Simulation summary

[r²SCAN+rVV10] H-terminated Si0.5Ge0.5(001)-(2×1) apart from the reaction site, pseudomorphically strained to Si (−2.0%), reaction SiHCl3(g) → SiHCl2* + Cl* (dissociative adsorption) at the two atoms of one dimer (bare Ge and bare Ge), 2.36 nm² cell (remark: one random arrangement of the alloy): Si-Ge bond length of the newly formed bond in the product = 2.37 Å, Cl-Ge bond length of the newly formed bond in the product = 2.19 Å